| crystal | system | theory | remark | result |
|---|---|---|---|---|
| amorphous ternary oxide containing gallium and zinc in a mole ratio of 1 to 5 | O atom (bonded to 4 Zn at 1.94 to 2.12 Å), defect-free, quenched sample 6 | r2SCAN meta-GGA | such values missed their lab check; a learned potential made the glass; the sign means little, as η is near 1 | NQCC C_Q for ¹⁷O 1.45 MHz; asymmetry parameter η of the electric field gradient tensor 0.91 |
| a-InGaZnO (In:Ga:Zn = 3:2:1) | O atom (bonded to 2 Ga and 1 Zn; 2.62 Å from the defect) at an O vacancy with one H 3.5 Å away (charge -1; as H on metal; the missing O was bonded to 1 Ga and 3 Zn; the metals nearest to the vacant site are Zn at 1.5 Å, Ga at 1.7 Å, Zn at 2.0 Å, In at 3.3 Å and Ga at 3.5 Å) | HSE06 on r2SCAN geometries | such values missed their lab check; a learned potential made the glass; metals trap two of the electrons, and in HSE06 such forms are almost never as stable as charge +1 | NQCC C_Q for ¹⁷O 4.96 MHz |
| amorphous ternary oxide containing indium and zinc in a mole ratio of 1 to 5 | O atom (bonded to 3 Zn at 1.88 to 1.94 Å), defect-free, quenched sample 6 | r2SCAN meta-GGA | such values missed their lab check; a learned potential made the glass; the sign means little, as η is near 1 | NQCC C_Q for ¹⁷O -2.72 MHz; asymmetry parameter η of the electric field gradient tensor 0.94 |
| amorphous In-Ga-Zn oxide (In:Ga:Zn = 1:4:1) | O atom (bonded to 1 In and 2 Ga; 3.57 Å from the defect) at an O vacancy (charge 0; the missing O was bonded to 1 In and 2 Ga; nearest metals Ga at 1.3 Å, In at 1.9 Å, Ga at 2.0 Å, Zn at 3.3 Å and Ga at 3.4 Å) | LAK on r2SCAN geometries | such values missed their lab check; a learned potential made the glass | NQCC C_Q for ¹⁷O 4.90 MHz |
| a-InGaZnO (In:Ga:Zn = 5:1:3) | O atom (bonded to 2 In, 1 Ga and 1 Zn; 3.73 Å from the defect) at interstitial H (charge -1; as a hydroxyl; nearest metals In at 2.5 Å, In at 2.6 Å, In at 2.6 Å, Ga at 2.7 Å and Zn at 3.0 Å) | LAK on r2SCAN geometries | such values missed their lab check; a learned potential made the glass; it may ionize in a larger cell; metals trap two of the electrons, and in HSE06 such forms are almost never as stable as charge +1 | NQCC C_Q for ¹⁷O 2.36 MHz |
| a-InGaZnO (In:Ga:Zn = 2:3:1) | O atom (bonded to 2 In and 2 Ga at 1.93 to 2.39 Å), defect-free, quenched sample 3 | r2SCAN meta-GGA | such values missed their lab check; a learned potential made the glass | NQCC C_Q for ¹⁷O 2.19 MHz; asymmetry parameter η of the electric field gradient tensor 0.58 |
| amorphous In-Zn oxide (In:Zn = 1:1) | O atom (bonded to 2 In and 2 Zn; 2.91 Å from the defect) at an O vacancy (charge +2; the missing O was bonded to 1 In and 2 Zn; nearest metals Zn at 2.1 Å, Zn at 2.1 Å, In at 2.5 Å, In at 3.4 Å and Zn at 3.5 Å) | LAK on r2SCAN geometries | such values missed their lab check; a learned potential made the glass | NQCC C_Q for ¹⁷O 1.95 MHz |
| amorphous ternary oxide containing gallium and zinc in a mole ratio of 2 to 1 | O atom (bonded to 3 Ga; 2.70 Å from the defect) at an O vacancy (charge +2; the missing O was bonded to 2 Ga and 1 Zn; nearest metals Ga at 1.9 Å, Ga at 2.1 Å, Zn at 2.5 Å, Ga at 3.4 Å and Ga at 3.5 Å) | LAK on r2SCAN geometries | such values missed their lab check; a learned potential made the glass | NQCC C_Q for ¹⁷O 3.87 MHz |
| amorphous ternary oxide containing indium and zinc in a mole ratio of 2 to 1 | O atom (bonded to 2 In and 2 Zn at 2.05 to 2.15 Å), defect-free, quenched sample 4 | r2SCAN meta-GGA | such values missed their lab check; a learned potential made the glass | NQCC C_Q for ¹⁷O -1.80 MHz; asymmetry parameter η of the electric field gradient tensor 0.73 |
| amorphous ternary oxide containing indium and gallium in a mole ratio of 2 to 1 | O atom (bonded to 3 In; 2.75 Å from the defect) at an O vacancy (charge +2; the missing O was bonded to 4 In; nearest metals In at 2.2 Å, In at 2.3 Å, In at 2.3 Å, In at 2.5 Å and In at 3.6 Å) | HSE06 on r2SCAN geometries | such values missed their lab check; a learned potential made the glass | NQCC C_Q for ¹⁷O 4.48 MHz |
| amorphous In-Ga-Zn oxide (In:Ga:Zn = 2:1:3) | O atom (bonded to 1 In, 1 Ga and 2 Zn; 3.05 Å from the defect) at interstitial H (charge -1; as a hydroxyl; nearest metals Zn at 2.3 Å, In at 2.5 Å, Zn at 2.6 Å, In at 2.8 Å and In at 2.8 Å) | LAK on r2SCAN geometries | such values missed their lab check; a learned potential made the glass; it may ionize in a larger cell; metals trap two of the electrons, and in HSE06 such forms are almost never as stable as charge +1 | NQCC C_Q for ¹⁷O -2.46 MHz |
| amorphous In-Ga-Zn oxide (In:Ga:Zn = 4:1:1) | O atom (bonded to 4 In; 3.65 Å from the defect) at interstitial H (charge -1; as a hydroxyl; nearest metals Zn at 2.5 Å, In at 2.5 Å, In at 2.7 Å, In at 2.8 Å and In at 3.0 Å) | LAK on r2SCAN geometries | such values missed their lab check; a learned potential made the glass; metals trap two of the electrons, and in HSE06 such forms are almost never as stable as charge +1; includes a lasting rearrangement of the glass; the sign means little, as η is near 1 | NQCC C_Q for ¹⁷O 0.85 MHz |
| a-InGaZnO (In:Ga:Zn = 3:1:2) | O atom (of a hydroxyl; neighbours In at 2.25 Å (which has 5 O), In at 2.27 Å (5 O), In at 2.51 Å (7 O); H at 0.979 Å; 0.98 Å from the defect) at interstitial H (charge +1; as a hydroxyl; nearest metals Zn at 2.5 Å, In at 2.5 Å, In at 2.8 Å, In at 2.9 Å and Ga at 2.9 Å) | LAK on r2SCAN geometries | such values missed their lab check; a learned potential made the glass | NQCC C_Q for ¹⁷O -5.70 MHz; asymmetry parameter η of the electric field gradient tensor 0.24 |
| amorphous ternary oxide containing indium and gallium in a mole ratio of 3 to 1 | O atom (bonded to 3 In and 1 Ga at 1.87 to 2.17 Å), defect-free, quenched sample 5 | r2SCAN meta-GGA | such values missed their lab check; a learned potential made the glass | NQCC C_Q for ¹⁷O 1.93 MHz; asymmetry parameter η of the electric field gradient tensor 0.64 |
| amorphous Ga2O3 | O atom (bonded to 2 Ga; to 3 Ga without the defect; 3.16 Å from the defect) at interstitial H (charge -1; as a hydroxyl; nearest metals Ga at 2.4 Å, Ga at 2.4 Å, Ga at 2.9 Å, Ga at 3.3 Å and Ga at 3.4 Å) | HSE06 on r2SCAN geometries | such values missed their lab check; a learned potential made the glass; metals trap two of the electrons; includes a lasting rearrangement of the glass; the sign means little, as η is near 1 | NQCC C_Q for ¹⁷O -5.37 MHz |
| amorphous InGaZnO4 (cooled at 270 K/ps) | O atom (bonded to 1 In, 1 Ga and 1 Zn; 2.98 Å from the defect) at interstitial H (charge +1; as a hydroxyl; nearest metals Zn at 2.6 Å, In at 2.6 Å, In at 2.7 Å, Zn at 2.9 Å and Ga at 3.2 Å) | r2SCAN meta-GGA | such values missed their lab check; a learned potential made the glass; includes a lasting rearrangement of the glass | NQCC C_Q for ¹⁷O 3.36 MHz; asymmetry parameter η of the electric field gradient tensor 0.12 |
| a-InGaZnO (In:Ga:Zn = 3:1:1) | O atom (bonded to 3 In and 1 Zn; to 3 In without the defect; 3.90 Å from the defect) at interstitial H (charge +1; as a hydroxyl; nearest metals Zn at 2.3 Å, Zn at 2.5 Å, In at 2.6 Å, In at 2.8 Å and In at 2.8 Å) | HSE06 on r2SCAN geometries | such values missed their lab check; a learned potential made the glass; includes a lasting rearrangement of the glass | NQCC C_Q for ¹⁷O 2.28 MHz |
| amorphous ternary oxide containing gallium and zinc in a mole ratio of 1 to 1 | O atom (bonded to 2 Ga and 1 Zn; 3.55 Å from the defect) at an O vacancy holding one H (charge -1; as H on metal; the missing O was bonded to 2 Ga and 1 Zn; nearest metals Ga at 1.9 Å, Zn at 2.1 Å, Ga at 2.6 Å, Zn at 3.0 Å and Zn at 3.1 Å) | LAK on r2SCAN geometries | such values missed their lab check; a learned potential made the glass; metals trap two of the electrons | NQCC C_Q for ¹⁷O 4.77 MHz |
| amorphous ternary oxide containing indium and gallium in a mole ratio of 1 to 5 | O atom (bonded to 1 In and 2 Ga; 3.57 Å from the defect) at an O vacancy holding one H (charge +1; as H on metal; the missing O was bonded to 1 In and 2 Ga; nearest metals Ga at 1.7 Å, In at 2.2 Å, Ga at 2.8 Å, Ga at 3.0 Å and Ga at 3.3 Å) | HSE06 on r2SCAN geometries | such values missed their lab check; a learned potential made the glass; includes a lasting rearrangement of the glass | NQCC C_Q for ¹⁷O 5.80 MHz |
| amorphous In2O3 | O atom (bonded to 3 In at 2.00 to 2.12 Å), defect-free, quenched sample 5 | HSE06 on r2SCAN geometries | such values missed their lab check; a learned potential made the glass | NQCC C_Q for ¹⁷O 6.09 MHz |
| amorphous ternary oxide containing indium and zinc in a mole ratio of 5 to 1 | O atom (bonded to 1 In and 3 Zn; 3.11 Å from the defect) at an O vacancy (charge 0; the missing O was bonded to 2 In and 1 Zn; nearest metals In at 1.2 Å, In at 2.1 Å, Zn at 2.2 Å, Zn at 3.1 Å and In at 3.4 Å) | LAK on r2SCAN geometries | such values missed their lab check; a learned potential made the glass | NQCC C_Q for ¹⁷O -3.34 MHz |
| amorphous ternary oxide containing gallium and zinc in a mole ratio of 1 to 2 | O atom (bonded to 3 Zn; 3.69 Å from the defect) at an O vacancy (charge 0; the missing O was bonded to 2 Ga and 1 Zn; nearest metals Zn at 1.5 Å, Ga at 1.9 Å, Ga at 2.4 Å, Ga at 2.9 Å and Zn at 3.2 Å) | HSE06 on r2SCAN geometries | such values missed their lab check; a learned potential made the glass; includes a lasting rearrangement of the glass | NQCC C_Q for ¹⁷O 5.13 MHz |
| amorphous In-Ga-Zn oxide (In:Ga:Zn = 1:3:6) | O atom (bonded to 1 In and 2 Zn; 3.17 Å from the defect) at interstitial H (charge -1; as a hydroxyl; nearest metals Zn at 2.6 Å, Zn at 2.7 Å, Zn at 2.9 Å, Ga at 3.0 Å and In at 3.2 Å) | r2SCAN meta-GGA | such values missed their lab check; a learned potential made the glass; it may ionize in a larger cell; metals trap two of the electrons, and in HSE06 such forms are almost never as stable as charge +1 | NQCC C_Q for ¹⁷O 4.62 MHz; asymmetry parameter η of the electric field gradient tensor 0.40 |
| amorphous ternary oxide containing gallium and zinc in a mole ratio of 5 to 1 | O atom (bonded to 2 Ga and 1 Zn at 1.83 to 2.05 Å) (the lower in coupling of 2 such), defect-free, quenched sample 4 | HSE06 on r2SCAN geometries | such values missed their lab check; a learned potential made the glass | NQCC C_Q for ¹⁷O 5.08 MHz |
| amorphous ternary oxide containing indium and gallium in a mole ratio of 1 to 2 | O atom (bonded to 1 In and 2 Ga at 1.80 to 2.22 Å), defect-free, quenched sample 8 | HSE06 on r2SCAN geometries | such values missed their lab check; a learned potential made the glass | NQCC C_Q for ¹⁷O 4.49 MHz |
| a-InGaZnO (In:Ga:Zn = 1:2:1) | O atom (bonded to 1 In and 2 Ga at 1.82 to 2.05 Å), defect-free, quenched sample 7 | HSE06 on r2SCAN geometries | such values missed their lab check; a learned potential made the glass | NQCC C_Q for ¹⁷O 4.06 MHz |
| amorphous ternary oxide containing indium and gallium in a mole ratio of 1 to 1 | O atom (bonded to 2 In and 1 Ga; 2.71 Å from the defect) at an O vacancy with one H 3.4 Å away (charge -1; as H on metal; the missing O was bonded to 3 In and 1 Ga; the metals nearest to the vacant site are In at 1.5 Å, In at 2.0 Å, Ga at 2.2 Å, In at 3.3 Å and Ga at 3.6 Å) | LAK on r2SCAN geometries | such values missed their lab check; a learned potential made the glass; metals trap two of the electrons, and in HSE06 such forms are almost never as stable as charge +1 | NQCC C_Q for ¹⁷O 3.68 MHz |
| amorphous In-Ga-Zn oxide (In:Ga:Zn = 2:1:2) | O atom (bonded to 2 In and 1 Ga; to 2 In, 1 Ga and 1 Zn without the defect; 3.07 Å from the defect) at interstitial H (charge -1; as H on metal; nearest metals Zn at 1.7 Å, Zn at 1.7 Å, In at 3.2 Å, In at 3.2 Å and Zn at 3.5 Å) | LAK on r2SCAN geometries | such values missed their lab check; a learned potential made the glass; usually not the lowest form at this charge | NQCC C_Q for ¹⁷O 2.19 MHz |
| a-InGaZnO (In:Ga:Zn = 1:1:4) | O atom (bonded to 1 Ga and 3 Zn; 3.27 Å from the defect) at an O vacancy holding one H (charge -1; as H on metal; the missing O was bonded to 1 Ga and 2 Zn; nearest metals Ga at 1.6 Å, Zn at 1.7 Å, Zn at 2.3 Å, Zn at 3.1 Å and Zn at 3.2 Å) | LAK on r2SCAN geometries | such values missed their lab check; a learned potential made the glass; metals trap two of the electrons, and in HSE06 such forms are almost never as stable as charge +1 | NQCC C_Q for ¹⁷O -2.99 MHz |